Simulation summary

ZrNiAl-type LaPdSn was studied in r2SCAN, from the optical spectrum, where its intraband plasma frequency equals 2.09 eV.
Within r2SCAN, from the optical spectrum, Mn4Fe2Ga3 (P-3m1) is found to have an intraband plasma frequency of 5.50 eV.
Within r2SCAN, from the optical spectrum, Sc₂AsSe (I4₁/amd) is found to have an intraband plasma frequency of 4.36 eV.
ZrNb₃C₄ (R-3m) was studied in r2SCAN, from the optical spectrum, where its intraband plasma frequency equals 5.58 eV.
Within r2SCAN, from the optical spectrum, TiVGeC (P6₃mc) is found to have an intraband plasma frequency of 4.37 eV.
Within r2SCAN, from the optical spectrum, TaNbC2 (C2/m) is found to have an intraband plasma frequency of 7.48 eV.
Within r2SCAN, from the optical spectrum, Nd₄GeTe₃ (I4/mmm) is found to have an intraband plasma frequency of 3.84 eV.
ZrNbC2 (R-3m) (wavelength: 633, thickness: 10) was studied in PBEsol, from the optical spectrum, where its intraband plasma frequency equals 5.55 eV.
Sc₂InS (R-3m) was studied in r2SCAN+rVV10, from the optical spectrum, where its intraband plasma frequency equals 3.79 eV.
Within r2SCAN, from the optical spectrum, Nd2Pd2Ag (P4/mbm) is found to have an intraband plasma frequency of 3.51 eV.
PrPd2Ga (Pnma) was studied in r2SCAN, from the optical spectrum, where its intraband plasma frequency equals 3.03 eV.
Within r2SCAN, from the optical spectrum, La₆FeSn₂ (P-62m) (wavelength: 633, thickness: 10) is found to have an intraband plasma frequency of 1.64 eV.